Calculated properties

Al2AsSb [P3m1] ((0001) biaxial strain, ε_∥ = -3%, ε_⊥ = 0) was studied in PET-OMat-S (machine-learned potential), where its E(ε) − E(0) equals 22.28 meV/atom and its mean biaxial stress (tension positive) equals -4.694 GPa.
Pb2Cd3S4Se [Imm2] was studied in PBEsol, where its lattice constant a equals 4.242 Å, its b-axis length equals 4.296 Å, its c lattice constant equals 31.87 Å, its crystal density equals 5.484 g/cm³, its mean nearest-neighbour (NN) spacing equals 2.632 Å and its minimum first-shell distance around Pb equals 2.810 Å.
Within PET-OMat-S (machine-learned potential), RbOs2S6 [Fd-3m] is found to have a K_0 of 57 GPa.
Within LDA, FeCo7 [P4/mmm] is found to have a density of states within about 0.2 eV of the Fermi energy of 1.178 states/eV per atom, an electron spin polarization in an energy window around E_F of -63.49 % and a largest atomic spin magnetic moment of 2.433 μB.